DFT results

We ran r2SCAN+rVV10 on a surface O atom (bonded to Si, and to Mo of the adsorbate; 0.3 Å below the adsorbate-free surface's top heavy atom) beside the adsorbed product of the step O-MoCl4* + AlMe3 → O-MoMeCl3* + AlMe2Cl (earlier: MoCl5 binds at O-H and loses Cl as HCl) on α-cristobalite SiO2(101) with 4.9 Q³ silanols/nm² (θ = 0.61 nm⁻²) (remark: the product may have lower forms) and found that its O–Si bond length is 1.67 angstrom and its O–Mo bond length to the adsorbate is 1.80 angstrom. We ran r2SCAN on an In atom (neighbours O at 2.08, 2.09, 2.10 and 2.33 Å; nearest metal Zn at 3.01 Å; 1.84 Å from the defect) with the most spin in its sphere at an O vacancy (charge +1; the missing O was bonded to 2 In and 2 Zn; nearest metals In at 1.8 Å, In at 2.1 Å, Zn at 2.2 Å, Zn at 2.3 Å and Ga at 3.4 Å) in low-density a-InGaZnO4 model with ρ = 5.24 g·cm⁻³ (remark: a learned potential made the glass; this form is never the stable one in HSE06) and found that its s-orbital spin population in the atom's PAW sphere is 0.106 electrons, its p-orbital spin population in the atom's PAW sphere is 0.098 electrons and its n_d↑ − n_d↓ in the atom's PAW sphere is 0.003 electrons. When the etch step (*Si)3SiF + NH3(g) → (*Si)3Si(NH2) + HF(g) (NH3 replacing F) on slab of Si(111) whose top-layer atoms are each capped with one F (1.15 nm² surface cell) is calculated with HSE06-D3(BJ)//r2SCAN+rVV10 (remark: not checked against measurements), the pre-reaction adsorption energy (negative = favorable) is -0.33 eV, the ΣE(isolated products) − ΣE(isolated reactants) is 0.42 eV, the E(adsorbed products) − E(separated reactants) is 0.16 eV and the desorption energy of the gas-phase product is 0.26 eV. When HCOOH* → CHOH* + O* on Ru(10-11) is calculated with harmonic transition-state theory on rev-vdW-DF2 (remark: this method missed its lab check on barriers), the log₁₀ of the forward rate constant k_f (s⁻¹) at 200 °C is 7.7, the log₁₀ of the forward rate constant k_f (s⁻¹) at 300 °C is 8.8, the log₁₀ of the forward rate constant k_f (s⁻¹) at 400 °C is 9.5, the log10 of the backward rate constant in site⁻¹ s⁻¹ at 300 °C and unit coverages is 1.9 and the log₁₀ of the surface reaction probability per collision from the gas phase at 300 °C is -0.3. When the etch step *OH + *OH → *O + H2O(g) (H2O forming from OH and a neighbouring OH; once the site has reacted with 2 HF) on bare amorphous HfO2 (1.19 nm² cell) is calculated with ωB97M-V//r2SCAN+rVV10 (remark: not checked against measurements; a better way to the gas may need less; one patch of a glass that a learned potential made; the initial surface may have a lower form), the max_(i<j) (E_j − E_i) along the reaction path, including desorption is 2.15 eV. When ZrO2, tetragonal, S.G. P42/nmc, 18.8% of cation sites occupied by Ce (zero pressure, one Zr26Ce6O64 SQS) is calculated with r2SCAN (remark: not checked against measurements), the one third of the trace of the optical dielectric tensor is 5.46. When a single Cu_Al defect in the first atomic layer of NiAl(110) (Al/Ni termination) is calculated with r2SCAN+rVV10 on rescaled rev-vdW-DF2 geometries (remark: the same calculation in rev-vdW-DF2 missed its lab check on pure metals), the substitution energy of Cu for Al relative to bulk Cu and bulk Al is 1.50 eV and the segregation energy relative to the equivalent site 4.2 Å below the surface (negative if this site is favored) is 0.30 eV. When gaseous Al(iPr-amd)(CH3)2 (10 Pa in 100 Pa of N2, iPr-amd: N,N'-diisopropylacetamidinate) is calculated with unimolecular rate theory on ωB97M(2)//PBE0-D3(BJ) (remark: the same calculation in ωB97M-V missed its lab check on main-group rates), the upper-limit log10 k_tot (k_tot in s⁻¹), single-step unimolecular dissociation, all channels, 100 °C is -22.2, the upper-limit log10 k_tot (k_tot in s⁻¹), single-step unimolecular dissociation, all channels, 200 °C is -14.6, the upper-limit log10 k_tot (k_tot in s⁻¹), single-step unimolecular dissociation, all channels, 300 °C is -9.6, the upper-limit log10 k_tot (k_tot in s⁻¹), single-step unimolecular dissociation, all channels, 400 °C is -5.8 and the lower bound on decomposition temperature T_dec, defined by a total one-step unimolecular rate of 0.01 s⁻¹ is 525 °C. We ran scalar-relativistic r2SCAN on an isolated system of one neutral cobalt atom and one neutral iodine atom (lowest electronic state found, head-on collision, vs. center-of-mass energy) (remark: not checked against measurements) and found that its internuclear separation at closest approach for E = 300 eV is 0.866 angstrom, its internuclear separation at closest approach for E = 1000 eV is 0.624 angstrom and its internuclear separation at closest approach for E = 3000 eV is 0.4494 angstrom. We ran r2SCAN+rVV10 on NH2 on clean InP(110) (molecular adsorption, coverage 0.68 nm⁻²) and found that its surface deformation energy is 1.10 eV, its E(adsorbate in adsorbed geometry) − E(relaxed free adsorbate) is 0.03 eV, its interaction energy of the strained adsorbate and surface in the distortion/interaction analysis is -2.82 eV, its nonlocal dispersion contribution to the adsorption energy is -0.09 eV, its ΔZPE_ads is 0.18 eV and its maximum adsorbate vibrational wavenumber (harmonic approximation) is 3571 cm-1. We ran rev-vdW-DF2 on an adlayer of N(CH3)3 on Al-terminated D023-ZrAl3(110) (surface cell area 1.47 nm²) (remark: not checked against measurements) and found that its mean adsorption energy (per adsorbate, negative for favorable adsorption) at a surface density of 0.7 nm⁻² is -1.15 eV, its mean adsorption energy (per adsorbate, negative for favorable adsorption) at a surface density of 1.4 nm⁻² is -1.09 eV, its mean adsorption energy (per adsorbate, negative for favorable adsorption) at a surface density of 2.0 nm⁻² is -1.02 eV and its mean adsorption energy (per adsorbate, negative for favorable adsorption) at a surface density of 2.7 nm⁻² is -0.95 eV. When the reaction Si-H* + TiCl4 → Si-TiCl3* + HCl (ligand exchange on a hydrogen-ended surface) on Si0.5Ge0.5(100)-(2×1):H surface (one H per dimer atom) (1.22 nm² surface cell) is calculated with RPBE//r2SCAN+rVV10 (remark: not checked against measurements; one random arrangement of the alloy), the adsorption energy prior to reaction, negative for binding is 0.50 eV, the energy change on going from the separated reactants to the separated products is 1.51 eV, the reaction energy to the adsorbed product state, referenced to the separated reactants, before desorption is 1.90 eV and the product desorption energy is -0.39 eV.